Computed values

We ran r2SCAN+SOC on Ru2PtCuAl4 [C222] and found that its mean density of states in a window of roughly ±0.2 eV centred on E_F is 0.553 states/eV per atom. When Ag₂LaSrP₂ [P-3m1] is calculated with DFT-PBEsol, the mean density of states in a window of roughly ±0.2 eV centred on E_F is 0.381 states/eV per atom, the G_H is 41.79 GPa, the VRH Young's modulus is 106.0 GPa, the C11 is 161.0 GPa, the C12 is 61.05 GPa and the C13 is 45.67 GPa.